DFT results

GaAsP (P content 6.25%)/GaAsP (P content 12.5%) heterojunction on AlP0.75Sb0.25(001) by HSE06 + spin-orbit coupling → band offset CBM(GaAs0.875P0.125) − CBM(GaAs0.9375P0.0625) 0.0325 eV, band offset VBM(GaAs0.9375P0.0625) − VBM(GaAs0.875P0.125) 0.0139 eV, calculated energy gap of GaAs0.9375P0.0625 1.38 eV, calculated energy gap of GaAs0.875P0.125 1.43 eV